First-principles data

formula  symmetry  system  method  remark  result
alpha-quartz SiO2  P3221  N on O's site next to interstitial F, charge 0, atom: Si with 3 O at 1.61 Å and 1 N at 1.71 Å, 1.7 Å from the defect  r²SCAN ΔSCF  such values missed their lab check; the frozen core may make Si's shifts 10 to 20% too large  Si 2p XPS chemical shift relative to the defect-free host -0.25 eV; initial-state contribution to the Si 2p core-level shift relative to the perfect crystal -0.11 eV; final-state contribution to the Si 2p core-level shift relative to the perfect crystal -0.14 eV
AlBr$_{2}$I* → AlBr$_{2}$* + I* on the Al-terminated Al$_{3}$Ta(110) surface  -  -  r²SCAN+rVV10//rev-vdW-DF2  this method puts whole depositions too far uphill  reaction energy with each species adsorbed separately 0.33 eV
clean (110) surface of molybdenum  -  surface Mo atom (bonded to H and 10 Mo; level with the adsorbate-free surface's top heavy atom; one of 2 alike) beside reacted MeSH (split into CH3S (on Mo) and H (on Mo)), adsorbed at an areal density of 0.89/nm²  RPBE ΔSCF on r²SCAN+rVV10 geometries  its lab check passed, but had no case like this; other products may be lower  BE(Mo 3d5/2) relative to the Fermi edge with single-line experimental calibration 227.73 eV; XPS chemical shift of Mo 3d5/2 from the substrate component -0.17 eV
amorphous Al$_{2}$O$_{3}$ surface bearing 7.2 OH groups per nm²  -  Mo(C6H6)2 adsorbed on a full inhibitor layer of acetylacetone (enol) (bound by Hacac + OH* → C5H7O2* + H2O; 3.6 per nm²), less one molecule per cell,, 1.11 nm² periodic slab, gas held at 10 Pa  transition-state theory on optB88-vdW//r²SCAN+rVV10  not checked against measurements; a structure isn't fully relaxed; one patch of a glass that a learned potential made; the slab has a lower form; with estimated vibrations  base-10 logarithm of the equilibrium fractional coverage of the intact adsorbate at 250 °C, without reactions -6.5
reaction MnH(CO)4⁺(g) → Mn(CO)4(g) + H⁺(g)  -  -  ωB97M-V//ωB97X-D3(BJ)  not checked against measurements; far from the other functionals; a ground state's spin is unsure  ΔE$_{diss}$(0 K) 8.68 eV
clean (110) surface of tungsten in comparison with amorphous SiO$_{2}$ bearing 4.1 OH per square nanometer  -  initial uptake of (diisopropylamino)silane with no inhibitor, P$_{prec}$ = 10 Pa  transition-state theory on rev-vdW-DF2//r²SCAN+rVV10 (no better than guessing on published processes)  this method missed its lab check on sticking probabilities; first steps on ideal surfaces, not a film's selectivity; one patch of a glass that a learned potential made; the reference surface relaxed to a lower form; the slab has a lower form; this approach missed its lab check on selectivity; uptake on W(110) may be too high  log10 of the uptake rate ratio of W(110) to SiO$_{2}$ at 150 °C 0.1; log10 of the uptake rate ratio of W(110) to SiO$_{2}$ at 250 °C 1.0; log10 of the uptake rate ratio of W(110) to SiO$_{2}$ at 350 °C 1.9
RuAl  Pm-3m  Mo on Ru's site  RPBE  not checked against measurements  formation energy relative to the most stable Mo site in the extreme Ru-rich limit, where a native defect has zero formation energy 2.57 eV; formation energy relative to the most stable Mo site in the extreme Al-rich limit, where a native defect has zero formation energy 0.49 eV; formation energy relative to the most stable Mo site, at the midpoint of the chemical potential range 1.53 eV
amorphous In-Zn-O with In:Zn = 2:1  -  O atom (bonded to 2 In and 2 Zn; 3.07 Å from the defect) at an O vacancy (charge 0; the missing O was bonded to 2 In and 2 Zn; nearest metals In at 1.7 Å, Zn at 2.2 Å, In at 2.4 Å, Zn at 2.6 Å and Zn at 3.3 Å)  HSE06 on r²SCAN geometries  such values missed their lab check; a learned potential made the glass; the sign means little, as η is near 1  C_Q (e²qQ/h) of ¹⁷O -0.82 MHz
Ni$_{2}$Al$_{3}$  P$\bar{3}$m1  H bound to the Al vacancy, lowest in energy of the symmetry-distinct Al sites  PBEsol on rescaled r²SCAN geometries  not checked against measurements; includes the vacancy's move to another kind of site  base-10 logarithm of the number of vacancies per host atom needed to bind half of the hydrogen atoms at 100 °C -12.2; base-10 logarithm of the number of vacancies per host atom needed to bind half of the hydrogen atoms at 400 °C -7.4; base-10 logarithm of the number of vacancies per host atom needed to bind half of the hydrogen atoms at 800 °C -5.1
(Ca, Zr)-codoped w-GaN with Ca on 8.33% and Zr on 8.33% of cation sites  -  (0001) growth plane, 0% biaxial strain, disorder represented by a single quasi-random Ga$_{40}$Ca$_{4}$Zr$_{4}$N$_{48}$ supercell  DFT-PBEsol  the same calculation in r2SCAN+rVV10 missed its lab check  high-frequency dielectric constant perpendicular to the c axis 6.26; ε$_{∞}$,∥ 6.46
a 6-atom Cu cluster on β-Si3N4(10-10) with 4.5 NH2 and 4.5 NH per nm²  -  lowest flat-lying form  r²SCAN+rVV10  may include a change of the surface itself  smallest Cu-Cu separation within the cluster 2.25 Å; min. distance to a surface nitrogen atom 2.02 Å; net atomic charge summed over the cluster, Bader method -0.02 e; net spin magnetisation of the cluster by Hirshfeld partitioning 0.0 μB; adhesion energy relative to the free cluster frozen in its supported geometry (positive = bound) 3.81 eV
pair of neutral Kr and Hf atoms in vacuum  -  projectile: Kr, target: Hf at rest, energy: lab frame, scattering: classical, potential: repulsive part, state: lowest found  scalar-relativistic r²SCAN  not checked against measurements  nuclear stopping cross section at 147 eV 326 eV Å²; nuclear stopping cross section at 441 eV 610 eV Å²; nuclear stopping cross section at 1469 eV 1130 eV Å²; nuclear stopping cross section at 4408 eV 1880 eV Å²
In$_{2}$O$_{3}$ in the amorphous phase  -  In atom (bonded to 6 O; to 5 O without the defect; 2.79 Å from the defect) at interstitial H (charge -1; as a hydroxyl; nearest metals In at 2.5 Å, In at 2.5 Å, In at 2.6 Å, In at 2.8 Å and In at 2.8 Å)  HSE06 on r²SCAN geometries  such values missed their lab check, which had only other elements; a learned potential made the glass; it may ionize in a larger cell; metals trap two of the electrons, and in HSE06 such forms are almost never as stable as charge +1; includes a lasting rearrangement of the glass  quadrupole coupling constant C_Q of ¹¹⁵In 362 MHz
SrTiO$_{3}$ (perovskite, 8 f.u. cell, 3 Zr in place of Ti)  -  monodomain at 0 K and constant strain, one unstressed quasi-random configuration, SG P1, pseudocubic lattice parameters a ≤ b ≤ c  r²SCAN+rVV10 with PBEsol's Born charges and ε∞  this method missed its lab check; the cell is polar, so this may be a frozen ferroelectric's response; omits the quantum motion that keeps real SrTiO3 non-polar  min. principal dielectric constant (static) 54.5; second-largest principal static dielectric constant 69.8; largest eigenvalue of the static dielectric tensor 79.4
the first intermediate in the aqueous cleavage of the Si-Si bond of SiH-Si across the dimer of a nine-atom cage cut from Si(100) and capped with H (a cluster model of silicon) by HF2⁻  -  3 further explicit waters, etchant at 1 mol/L, associative path; at this point: adduct  B3LYP-D4/C-PCM  -  Si–Si distance to the leaving group 2.375 Å; new-bond length d(Si–F) 1.915 Å; angle of the new bond relative to the bond to the leaving group 85 degrees
Ti$_{2}$InC MAX phase  -  -  r²SCAN + spin-orbit coupling  not checked against measurements  electron-phonon coupling parameter 0.135; transport e-ph coupling strength in the a direction, λ$_{tr}$,a 0.158; transport EPC constant λ$_{tr}$ (c axis) 0.141; Allen-Dynes logarithmic average phonon frequency 30.9 meV
TiC(100)-supported Mo_2 cluster (bare support)  -  best structure from the search, no reaction with the substrate  r²SCAN+rVV10  this method missed its lab check  cluster binding energy per atom vs. separated adatoms on the surface (positive = bound) 0.38 eV; dissociation energy for loss of one atom as an isolated adatom 0.76 eV; per-atom energy with the bulk metal as zero 2.31 eV; binding energy per atom relative to free atoms (positive = bound) 3.68 eV
gas-phase dissociation AlMe2(nBu)⁻ → AlMe(nBu)⁻ + CH3  -  -  ωB97M-V//ωB97X-D3(BJ)  not checked against measurements; the ion is at best metastable  ΔE$_{diss}$(0 K) 2.51 eV
2H-MoTe$_{2}$  P6$_{3}$/mmc  C in an interstitial position (C$_{i}$)  r²SCAN+rVV10 with HSE06 band edges  a lower state may be missing; a charge may not be stable; such peaks were too low in GaN  peak emission energy E$_{em}$ for electron capture at charge +1 (if radiative) 0.55 eV
CaNi$_{12}$B$_{6}$  R$\bar{3}$m  r2SCAN-relaxed structure  DFT-HSE06  -  product of bulk resistivity and electron mean free path for current along a, with constant mean free path 16.0 ×10⁻¹⁶ Ω m²; resistivity–mean free path product for transport along c, constant-λ approximation 14.0 ×10⁻¹⁶ Ω m²; resistivity times electron mean free path (same λ for all states, from the directional mean of the conductivity) 15.2 ×10⁻¹⁶ Ω m²
(Zn, Ti)-codoped w-AlN with Zn on 16.7% and Ti on 16.7% of cation sites  -  (0001) growth plane, -1% biaxial strain, disorder represented by a single quasi-random Al$_{32}$Zn$_{8}$Ti$_{8}$N$_{48}$ supercell  r²SCAN+rVV10  -  cell volume normalized per cation site 21.53 Å³; ratio of lattice constants c/a 1.618; internal parameter u averaged over the cell 0.3797; mean in-plane stress (tensile positive) -4.0 GPa
Ti(NMe2)4 adsorbed on hydroxylated monoclinic ZrO2(-111), with 4.5 bridging OH per nm²  -  coverage 0.75 × 10¹⁴ cm⁻², molecular state  HSE06-D3//r²SCAN+rVV10  not checked against measurements; a bond of the surface opens  electronic adsorption energy ΔE$_{ads}$, exothermic negative -2.03 eV
ion-pair production in the gas phase (e + SiHF$_{2}$Cl → SiF$_{2}$Cl⁺ + H⁻ + e)  -  -  PBE0-D3(BJ)//ωB97X-D3(BJ)  not checked against measurements  thermochemical threshold at 0 K 12.00 eV
bare TiN(100) versus amorphous Si3N4 with 4.3 NH2 and 4.3 NH per nm²  -  initial uptake of RuO4 after the inhibitor acetylacetone (enol) (100 Pa; a layer with a one-molecule gap in each cell wherever it stays), precursor at 10 Pa  transition-state theory on rev-vdW-DF2//r²SCAN+rVV10 (no better than guessing on published processes)  this method missed its lab check on sticking probabilities; first steps on ideal surfaces, not a film's selectivity; one patch of a glass that a learned potential made; the slab has a lower form; this approach missed its lab check on selectivity; uptake on TiN(100) is rough  decades of uptake selectivity, TiN(100) over Si$_{3}$N$_{4}$, at 150 °C 9.5; decades of uptake selectivity, TiN(100) over Si$_{3}$N$_{4}$, at 250 °C 9.0